Calculations on the (010) surface of C16H14N2O4Pb in C2/c (ending in 2 O over 2 H, from the bulk band edges) with r²SCAN+rVV10 yield an electron affinity χ of 4.0 eV.
Calculations on the (103) surface of LuCoC in P42/mmc (ending in half a plane of Co over Lu, CoC1.5 (out of CoC2) and Lu) with r2SCAN meta-GGA yield a workfunction of 3.6 eV.
Calculations on Y3SBr7 in P3m1 with HSE06 hybrid DFT yield a computed monolayer bandgap Eg of 4.64 eV.
Calculations on the (102) face of BeZnTe2 in No. 122 (Te termination above Zn2Be2Te2) with r²SCAN+rVV10 yield a γ_surf of 0.5 J/m2.
Calculations on the (100) face of NaZn13-type Cu13La (La termination above 2 Cu and, on the other side, 2 Cu termination above 2 Cu and 5 Cu) with r2SCAN meta-GGA yield an averaged surface energy E_surf of 1.53 J/m2 and an azimuthally averaged mean surface stress (tensile > 0) of 0.9 N/m.
Calculations on the dilute limit of Cu doping in La10Si8O3 in No. 191 with r2SCAN meta-GGA (remark: it replaces Si) yield a ΔH_sol at saturation of 0.39 eV and a ΔV on adding the solute of -0.4 Å³ per solute atom.
Calculations on yttrium substituting for hafnium next to tantalum substituting for hafnium in o-hafnium oxide in No. 29 with PBE0 (remark: some electrons of Ta_Hf–Y_Hf(-3) may be the host's own) yield a pair binding energy (Ta_Hf^2- + Y_Hf^1- → (Ta_Hf–Y_Hf)^3-, isolated defects minus complex) of -0.02 eV.
With r²SCAN+rVV10, we obtain for K2Hg2PtCl8 in C2/m a closest Pt–Cl contact distance of 2.31 Å, a closest Hg–Cl contact distance of 2.34 Å and a closest K–Cl contact distance of 3.25 Å.